When Pt₂AgAuGa₄ (Pm, No. 6) is calculated with r²SCAN+SOC (remark: doubtful: it includes the strain energy of another functional's geometry), the formation energy referenced to the Pmc21 phases of PtAuGa₂ and PtAgGa₂ is -3.649 meV atom⁻¹.